First-principles data

According to r2SCAN+rVV10, the (110) facet of CdAg2SiTe2Se2 (space group C2, monoclinic) (half a layer of Cd termination above Te, from the bulk band edges) has an ionization energy of 5.22 eV.
According to r²SCAN, the (11-2) facet of Mo2MgO7 (space group P2_1/c, monoclinic) (O (out of 3 O) termination above O (out of MoO2), half a layer of O, O, MoO (out of MoO2), MoO, 2 O (out of 3 O) and MgO, from the bulk band edges) has an electron affinity of 5.18 eV.
At the HSE06 level, a Bi antisite on the Ga site (Bi(Ga)) in GaBi3S6 (space group Cmc2_1, orthorhombic) (remark: further charges may be stable) shows a transition level above valence band (+2/0) of 0.64 eV and a transition level below conduction band (+2/0) of 1.50 eV.
At the r2SCAN+rVV10 with HSE06 band edges level, a Sr monovacancy (V(Sr)) in AlSr3P3 (space group Cmce, orthorhombic) (8f site, fractional coordinates 0, 0.17, 0.15) shows an emission width at 300 K (electron capture at charge -1) of 0.33 eV.
At the r2SCAN with HSE06 band edges level, Li on Zn's site in Cu2ZnSiSe2S2 (space group C2) (in the growth that favours it most) shows a formation energy with Fermi level in mid gap of -0.22 eV.
At the r²SCAN level, the (001) surface of Sc2Cr3Si4 (space group P41212) (ending in Cr over Sc and, on the other side, ending in Sc over Si) shows a mean surface energy of 2.01 J/m² and a mean tensile surface stress averaged over directions of 0.3 N/m.
At the r2SCAN+rVV10 level, the (010) surface of Cu(OH)F (space group P21/c) (ending in OH over CuF) shows an empty surface states below conduction bottom of 0.32 eV and a tensile surface stress averaged over directions of 0.0 N/m.
According to DD-RSH-CAM, H at an interstitial site (H(i)) in rhombohedral AlBiO3 has a transition level above valence band (+1/-1) of 4.38 eV and a transition level below conduction band (+1/-1) of 0.31 eV.
According to r²SCAN, the (111) facet of L21 AlFeCo2 (half a layer of Co termination above Al) has a work function of 4.23 eV.
According to HSE06, an Al antisite on the Ca site (Al(Ca)) in Al2CaSiO6 (space group Cc, monoclinic) has a transition level above valence band (+1/0) of 4.93 eV, a transition level below conduction band (+1/0) of 1.71 eV, a transition level above valence band (0/-1) of 5.59 eV and a transition level below conduction band (0/-1) of 1.06 eV.
At the HSE06 level, Ge on Zr's site next to Nb on Zr's site in monoclinic ZrO2 (space group P21/c) (remark: shallow levels aren't counted) shows a highest stable charge of 2 e and a lowest stable charge of -3 e.
According to r2SCAN+rVV10, the (10-13) surface of InSiS3 (space group P-31m) (ending in S over S, half a plane of Si, S, In, S and S) has an outer atoms move out from slab middle (S) of -0.03 Å.
At the r2SCAN+rVV10 level, PdCu2Te6 (space group P-31m, trigonal) shows a calculated layer band gap of 0.00 eV.
According to r2SCAN+rVV10, Nb2CuS4 (space group P3m1, trigonal) has a layer thickness between outermost nuclei of 9.62 Å, a layer strain when freed of 0.0 %, a layer spacing in the crystal of 12.65 Å and a shortest contact between layers of 3.60 Å.
According to HSE06, a substitutionally disordered alloy of Ba0.5Ca0.5F2 (space group Pnma, orthorhombic) (remark: The cell didn't keep the structure that is given, since its atoms lie 0.36 Å (rms) from their sites, so its values are those of a distorted form) has a calculated band gap with spin-orbit coupling of 8.90 eV.
At the r2SCAN+rVV10 level, the (010) facet of CdHgTe2 (space group Pmn2_1, orthorhombic) (half a layer of HgTe termination above CdTe, from the bulk band edges) shows an electron affinity of 5.21 eV.
At the r2SCAN with HSE06 band edges level, an O-for-Se substitution (O(Se)) in GeIrSe (space group P2_1, monoclinic) (Wyckoff site 2a, x = 0.34, y = 0.26, z = 0.94) shows an emission width at 300 K (hole capture at charge -1) of 0.30 eV.
At the r²SCAN level, the (010) facet of Al2Cs2Si3O10 (space group Fdd2, orthorhombic) (AlO termination above O) shows an outer atoms move out from slab middle (O) of -0.17 Å and an outer atoms move out from slab middle (Al) of -0.74 Å.
According to r2SCAN+rVV10 with HSE06 band edges, a Pt monovacancy (V(Pt)) in antifluorite PtK2Cl6 (space group Fm-3m, cubic) (μi fixed by the host's decomposition phases) has a formation energy with Fermi level at valence band top (charge -4) of 16.85 eV.
At the r2SCAN with HSE06 band edges level, a native Ga interstitial (Ga(i)) in Ga2Ca3P4 (space group C2/c, monoclinic) shows a unpaired electrons (charge +3) of 0.00, a unpaired electrons (charge +2) of 1, a unpaired electrons (charge +1) of 0.00 and a unpaired electrons (charge 0) of 1.
At the r2SCAN with HSE06 band edges level, a N antisite on the B site (N(B)) in Al7BN8 (space group Cm, monoclinic) shows a unpaired electrons (charge +2) of 0.00, a unpaired electrons (charge +1) of 1, a unpaired electrons (charge 0) of 0.00, a unpaired electrons (charge -1) of 1 and a unpaired electrons (charge -2) of 0.00.
According to r2SCAN+rVV10, the (001) facet of C8H7NdO9 (space group P-1, triclinic) (O (out of HO) termination above O, half a layer of C, H, H (out of HO) and HO) has a surface energy of 0.42 J/m².
According to r2SCAN with HSE06 band edges, H at an interstitial site (H(i)) in BiMg2O6P (space group Pnma, orthorhombic) has a transition level above valence band (+1/-1) of 3.63 eV and a transition level below conduction band (+1/-1) of 1.45 eV.
According to r2SCAN+rVV10, the (011) facet of Cu2SiTe3 (space group Imm2, orthorhombic) (Cu termination above Te and Cu) has a work function of 3.82 eV.